First-principles data

Crystal & Space group & Case & Theory & Result \\
\hline
HfWN2 & P-3m1 & - & MACE-MPA-0 (machine-learned potential) & E_form -0.72 eV per atom \\
PdPtTe2 & P-3m1 & +2.4% uniaxial strain along [1-100], other dimensions held & DFT-PBE & density of states N(E) averaged over approximately E_F ± 0.2 eV 0.571 states/eV per atom; strain-induced change in total energy 5.301 meV/atom; stress along the uniaxial loading direction (positive for tension) 2.999 GPa \\
CsCuTiN2 & P-4m2 & - & DFT-PBEsol & directionally averaged hole effective mass (harmonic mean) 1.286 m₀ \\
BiTe & Fm-3m & +1% biaxial strain in the (110) plane & DFT-PBE & softest optical mode frequency at q = 0 (negative if unstable) 84.57 1/cm \\